Computed values

With CCSD(T)//ωB97X-D3(BJ), we obtain for the gas-phase electron-impact dissociative ionization LuCl + e⁻ → Lu⁺ + Cl + 2e⁻ (remark: not checked against measurements) a thermodynamic energy threshold E_thr at 0 K of 10.86 eV.